{"formula": "Hf₂GeSiO₈", "sg": "I4̄", "xc": "MACE-MPA-0 (machine-learned potential)", "C44 [GPa]": 76.52, "Poisson's ratio (Hill)": 0.311, "longitudinal sound velocity vl (polycrystalline) [km s⁻¹]": 6.669, "polycrystalline transverse sound velocity [km s⁻¹]": 3.493, "elastic Debye temperature θD [K]": 535.5}
{"formula": "ScCsPBr", "sg": "R3m", "xc": "MACE-MPA-0 (machine-learned potential)", "C44 [GPa]": 15.05, "Poisson's ratio (Hill)": 0.293, "longitudinal sound velocity vl (polycrystalline) [km s⁻¹]": 3.663, "polycrystalline transverse sound velocity [km s⁻¹]": 1.982, "elastic Debye temperature θD [K]": 209.9}
{"formula": "Hf₂CaBaO₆", "sg": "P4/mmm", "xc": "SevenNet-0 (machine-learned potential)", "C44 [GPa]": 68.22, "Poisson's ratio (Hill)": 0.271, "longitudinal sound velocity vl (polycrystalline) [km s⁻¹]": 6.226, "polycrystalline transverse sound velocity [km s⁻¹]": 3.491, "elastic Debye temperature θD [K]": 476.4}
{"formula": "SnSiC₂", "sg": "P3m1", "xc": "MACE-MPA-0 (machine-learned potential)", "C44 [GPa]": 66.27, "Poisson's ratio (Hill)": 0.280, "hardness (Vickers, empirical estimate) [GPa]": 12.60, "longitudinal sound velocity vl (polycrystalline) [km s⁻¹]": 7.194, "polycrystalline transverse sound velocity [km s⁻¹]": 3.980, "elastic Debye temperature θD [K]": 555.0}
{"formula": "Zn₃CdTe₄", "sg": "P4̄3m", "xc": "PBEsol", "C44 [GPa]": 27.60}
{"formula": "AgKBr₂", "sg": "P3̄m1", "xc": "PET-MAD-S 1.6 (machine-learned potential)", "C44 [GPa]": 9.39, "Poisson's ratio (Hill)": 0.351, "longitudinal sound velocity vl (polycrystalline) [km s⁻¹]": 2.951, "polycrystalline transverse sound velocity [km s⁻¹]": 1.414, "elastic Debye temperature θD [K]": 153.5}
{"formula": "face-centered cubic aluminum", "case": "initially FCC", "experiment": "C44 = 28.5 GPa (single crystal, 293 K, ultrasonic)", "xc": "PBE", "C44 [GPa]": 31.82}
{"formula": "SnZrBa₂O₆", "sg": "P4/mmm", "xc": "rigid-ion Morse (force field)", "C44 [GPa]": 89.47}